{"compound": "NiBiP", "space_group": "Pca2_1", "method": "PET-OMat-S (machine-learned potential)", "B_0 [GPa]": 88}
{"compound": "MgCdZn4O6", "space_group": "Cm", "method": "SevenNet-0 (machine-learned potential)", "B_0 [GPa]": 122}
{"compound": "Cd2TeS", "space_group": "P-4m2", "method": "PBE", "B_0 [GPa]": 43}
{"compound": "Sc6InSnC2", "space_group": "Fm-3m", "method": "PET-OMat-S (machine-learned potential)", "B_0 [GPa]": 98}
{"compound": "TiPBr", "space_group": "P3m1", "method": "PET-OMat-S+D3(BJ) (machine-learned potential)", "B_0 [GPa]": 36}
{"compound": "Cu2WS2Se2", "space_group": "Cmm2", "method": "PET-MAD-S 1.6+D3(BJ) (machine-learned potential)", "B_0 [GPa]": 27}
{"compound": "Li6AsPO8", "space_group": "Pm", "method": "PBEsol", "B_0 [GPa]": 71}
{"compound": "Li2GaPTe", "space_group": "P4/mmm", "method": "PBE", "B_0 [GPa]": 40}
{"compound": "PtOS", "space_group": "P3m1", "method": "rVV10", "B_0 [GPa]": 80}
{"compound": "Na3S2O", "space_group": "P3", "method": "MACE-MPA-0+D3(BJ) (machine-learned potential)", "remark": "doubtful: the cell is unstable against strain in DFT", "B_0 [GPa]": 40}
{"compound": "MnFeNi", "space_group": "P3m1", "method": "MEAM (force field)", "B_0 [GPa]": 164}
{"compound": "PtAu", "space_group": "P4/mmm", "method": "PET-OMAD-S (machine-learned potential)", "B_0 [GPa]": 218}
{"compound": "MgZnCl4", "space_group": "P2/m", "method": "PET-MAD-S 1.6+D3(BJ) (machine-learned potential)", "B_0 [GPa]": 28}
{"compound": "Ba2ZrSnO6", "space_group": "P4/mmm", "method": "SevenNet-0 (machine-learned potential)", "B_0 [GPa]": 146}
{"compound": "Ti4FeCo3", "space_group": "Im-3m", "method": "PET-OMat-S (machine-learned potential)", "B_0 [GPa]": 158}
{"compound": "SnPtS4", "space_group": "P2/m", "method": "PBE+D3(BJ)", "B_0 [GPa]": 45}